DFT results

RPBE//rev-vdW-DF2 predicts that CHCHCHCHCC adsorbed on Mo(111) (remark: the same calculation in rev-vdW-DF2 missed its lab check) has a formation energy (against CH4(g) and H2(g)) of 6.84 eV.
r2SCAN+rVV10//rev-vdW-DF2 gives the OH adsorbate on the Si/Ti-terminated Ti5Si3(0001) facet (remark: the same calculation in rev-vdW-DF2 missed its lab check; run without spin, with rev-vdW-DF2's change with spin added; the program warned about an electronic state) a formation energy (against H2O(g) and H2(g)) of -2.50 eV.
optB88-vdW//rev-vdW-DF2 gives the Mo2N(001) slab (β phase, Mo/N termination) with MoO(NH)(OH)Cl2 adsorbed (remark: the same calculation in rev-vdW-DF2 missed its lab check) a formation energy (against Mo(s), HCl(g), NH3(g), H2O(g) and H2(g)) of -6.25 eV.
HISS predicts that interstitial O in amorphous In-Ga-Zn oxide (In:Ga:Zn = 1:2:1) (at a site where it rests at charge 0 as a peroxide ion, with O bonded to Zn at 2.03 Å, In at 2.17 Å, and O bonded to In at 2.18 Å, In at 2.25 Å, In at 2.52 Å, Fermi level at the conduction band minimum, against ½O2) (remark: a learned potential made the glass; not checked against measurements, and a related check on crystals missed; one site in one model) has a formation energy (charge 0) of 0.66 eV and a formation energy (charge -2) of -3.14 eV.
rev-vdW-DF2 predicts that the Ti(HBr)(NH2)Br3 adsorbate on the N/Ti-terminated TiN(100) facet (remark: this method missed its lab check; a bond is so stretched that an adsorbate may be little more than its pieces; some starts fell apart, so it may be short-lived) has a formation energy (against Ti(s), HBr(g), NH3(g) and H2(g)) of -8.24 eV.
r2SCAN predicts that F on O's site in amorphous In-Ga-Zn oxide (In:Ga:Zn = 1:3:6) (at an O site originally bonded to Ga at 1.82 Å, Ga at 1.90 Å, Zn at 2.02 Å, Fermi level at the conduction band minimum, against ½F2 and ½O2) (remark: a learned potential made the glass; not checked against measurements; one site in one model) has a formation energy (charge +1) of -0.99 eV.
rev-vdW-DF2 predicts that Al(EtCp)I adsorbed on Al/Ir-terminated IrAl(110) (remark: this method missed its lab check; some starts fell apart, so it may be short-lived) has a formation energy (against Al(s), CH4(g), HI(g) and H2(g)) of 2.64 eV.
r2SCAN+rVV10//rev-vdW-DF2 predicts that CH3N(CH)CH2/δ-Ni2Si(100) (Ni-terminated, axes b < a < c) (remark: the same calculation in rev-vdW-DF2 missed its lab check) has a formation energy (against CH4(g), NH3(g) and H2(g)) of 3.33 eV.
HSE06 predicts that a Si vacancy near the HfO2/Si(001) interface (8.5 Å into the Si from interface 1, the upper (001) face of Si against HfO2, at a site bonded to 4 Si, Fermi level at the VBM of Si, against Si) (remark: one site in one model; the defect moves or rebonds away from this site; not converged with the cell's size; not checked against measurements) has a formation energy (charge -1) of 4.84 eV.
DD-PBE0 predicts that N_O in amorphous In-Ga-Zn-O (In:Ga:Zn = 2:1:2) (where the host O had bonds of 2.01 Å to Zn and 2.08, 2.19 and 2.24 Å to In, Fermi level at the bottom of the conduction band, with respect to 1/2 N2 and 1/2 O2) (remark: a learned potential made the glass; not checked against measurements, and a related check on crystals missed; a single hole may be bound too weakly; one site in one model) has a formation energy (charge 0) of 4.83 eV.
rev-vdW-DF2 gives W(CH2) on tetragonal WSi2(112) with Si termination (remark: this method missed its lab check) a formation energy (against W(s), CH4(g) and H2(g)) of 1.55 eV.
RPBE//rev-vdW-DF2 predicts that RhF adsorbed on Rh(111) with an N precoverage of 6.0 nm⁻² (simulation cell of 1.01 nm² in the surface plane) (remark: the same calculation in rev-vdW-DF2 missed its lab check on clean surfaces; the layer has a lower arrangement that the search missed) has a formation energy (against Rh(s), HF(g) and H2(g)) of 1.05 eV and a change in adsorption energy from the clean surface (positive if weaker) of 0.04 eV.
r2SCAN+rVV10//rev-vdW-DF2 gives the NH2CH2CH2N adsorbate on the Al/Ni-terminated NiAl(110) facet (remark: the same calculation in rev-vdW-DF2 missed its lab check) a formation energy (against NH3(g), CH4(g) and H2(g)) of 1.35 eV.
HISS predicts that an O2 molecule at an interstitial site in amorphous InGaZnO with an In:Ga:Zn ratio of 2:1:1 (void-adjacent site average, EF = E_CBM, vs. O2(g)) (remark: a learned potential made the glass; not checked against measurements, and a related check on crystals missed; without dispersion) has a formation energy (charge 0) of 1.03 eV, a formation energy (charge -1) of 0.02 eV and a formation energy (charge -2) of -0.81 eV.
RPBE//rev-vdW-DF2 gives the SiH3SiH adsorbate on the Co/Si-terminated CoSi(100) facet (remark: the same calculation in rev-vdW-DF2 missed its lab check) a formation energy (against SiH4(g) and H2(g)) of -1.11 eV.
rev-vdW-DF2 predicts that CH3C(CH)CH3/Ir(111) (remark: this method missed its lab check; some starts fell apart, so it may be short-lived) has a formation energy (against CH4(g) and H2(g)) of 2.26 eV.
r2SCAN predicts that interstitial O in amorphous In-Ga oxide (In:Ga = 2:1) (at a site where it rests at charge 0 as a peroxide ion, with O bonded to Ga at 1.86 Å, In at 2.17 Å, and O bonded to In at 2.22 Å, In at 2.52 Å, Fermi level at the conduction band minimum, against ½O2) (remark: a learned potential made the glass; not checked against measurements, and a related check on crystals missed; one site in one model) has a formation energy (charge 0) of 0.86 eV.
rev-vdW-DF2 predicts that CF/Cu(111) (remark: this method missed its lab check) has a formation energy (against CH4(g), HF(g) and H2(g)) of 3.05 eV.
r2SCAN+rVV10//rev-vdW-DF2 predicts that CNH* on Si-terminated C54-TiSi2(111) (remark: the same calculation in rev-vdW-DF2 missed its lab check; the surface itself rearranges) has a formation energy (against CH4(g), NH3(g) and H2(g)) of 2.46 eV.
DD-PBE0 predicts that chlorine interstitial (Cl_i) in a-InGaZnO4 quenched at a rate of 270 K/ps (at a site where it rests at charge -1 as a chloride ion, with Cl bonded to Zn at 2.38 Å, Zn at 2.41 Å, In at 2.67 Å, Fermi level at the conduction band minimum, against ½Cl2) (remark: a learned potential made the glass; not checked against measurements; one site in one model; includes a lasting rearrangement of the glass) has a formation energy (charge -1) of -1.34 eV.
RPBE//rev-vdW-DF2 gives SiCl2I on tetragonal MoSi2(112) with Si termination (remark: the same calculation in rev-vdW-DF2 missed its lab check; some starts fell apart, so it may be short-lived) a formation energy (against HCl(g), SiH4(g), HI(g) and H2(g)) of -2.53 eV.
rev-vdW-DF2 gives c-[CH(Si)CHCHCHCH] adsorbed on NiSi2(111) with Si termination (remark: this method missed its lab check) a formation energy (against SiH4(g), CH4(g) and H2(g)) of 5.23 eV.
DD-PBE0 gives an interstitial N2 molecule in amorphous In-Ga-Zn oxide (In:Ga:Zn = 1:3:2) (at a site beside a void where it rests at charge 0 as an N2 molecule, with N bonded to no metal, and N bonded to no metal, Fermi level at the conduction band minimum, against N2 gas) (remark: a learned potential made the glass; not checked against measurements; without dispersion; one site in one model) a formation energy (charge 0) of 0.87 eV.
DD-PBE0 predicts that a-In-Ga-Zn-O (In:Ga:Zn = 10:1:1) containing an F_i defect (site where it relaxes to a fluoride ion in charge state -1, F coordinated to two In atoms at 2.03 and 2.08 Å, EF at the CBM, relative to ½F2) (remark: a learned potential made the glass; not checked against measurements; one site in one model) has a formation energy (charge -1) of -3.05 eV.
DD-PBE0 predicts that N_O in amorphous In-Ga-Zn-O (In:Ga:Zn = 2:1:3) (at an O site with original bond lengths of 1.85 and 2.10 Å (Zn–O) and 2.15 Å (In–O), EF at the CBM, relative to ½N2 and ½O2) (remark: a learned potential made the glass; not checked against measurements, and a related check on crystals missed; one site in one model) has a formation energy (charge +1) of 5.22 eV and a formation energy (charge -1) of 3.53 eV.
r2SCAN predicts that V_O defect in the interface region of a-SiO2 on a-InGaZnO4 (d = 6.4 Å from interface 1 into a-InGaZnO4, first shell 1 Ga / 1 In / 1 Zn, EF = EV (a-InGaZnO4), μ ref. O2 molecule) (remark: one site in one model; a nearby site is lower; a lower state of another sort isn't counted; a lower structure may be missing; not checked against measurements) has a formation energy (charge +2) of 0.48 eV.
HSE06 gives one N atom replacing one O atom in amorphous In-Zn oxide (In:Zn atomic ratio 1:2) (mean across sites, EF at CBM, reservoirs ½N2 and ½O2) (remark: a learned potential made the glass; not checked against measurements, and a related check on crystals missed) a formation energy (charge +1) of 5.06 eV and a formation energy (charge -1) of 4.06 eV.
optB88-vdW//rev-vdW-DF2 gives adsorbed AlH(N(CH3)2) on W(110) (remark: the same calculation in rev-vdW-DF2 missed its lab check) a formation energy (against Al(s), CH4(g), NH3(g) and H2(g)) of -0.65 eV.
RPBE//rev-vdW-DF2 predicts that Hf(HN(CH3)2)N adsorbed on Hf/N-terminated HfN(100) (remark: the same calculation in rev-vdW-DF2 missed its lab check; the program warned about an electronic state) has a formation energy (against Hf(s), CH4(g), NH3(g) and H2(g)) of 2.14 eV.
r2SCAN predicts that interstitial F in amorphous Ga2O3 (at a site where it rests at charge -1 as a fluoride ion, with F bonded to Ga at 2.03 Å, Ga at 2.06 Å, Ga at 2.29 Å, Fermi level at the conduction band minimum, against ½F2) (remark: a learned potential made the glass; not checked against measurements; one site in one model) has a formation energy (charge -1) of -3.77 eV.
r2SCAN predicts that self-trapped holes (a peroxide at charge +2) in amorphous In-Ga-Zn oxide (In:Ga:Zn = 2:3:1) (on atoms within a few Å of an O site at the top of the valence band, originally bonded to Ga at 1.80 Å, Ga at 1.90 Å, Ga at 2.01 Å, Fermi level at the conduction band minimum, against the perfect film) (remark: a learned potential made the glass; not checked against measurements, and a related check on crystals missed; one site in one model; the holes would rather be in the valence band) has a formation energy (charge +2) of 3.68 eV.
HSE06 predicts that interstitial H near the interface of amorphous Al2O3 on amorphous InGaZn4O7 (2.2 Å into the amorphous InGaZn4O7 from interface 1, bonded to 1 O at charge +1, bonded to 2 Ga at charge -1, Fermi level at the VBM of amorphous InGaZn4O7, against H2 molecules) (remark: one site in one model; not checked against measurements) has a formation energy (charge +1) of -2.88 eV, a formation energy (charge 0) of 2.67 eV and a formation energy (charge -1) of 4.26 eV.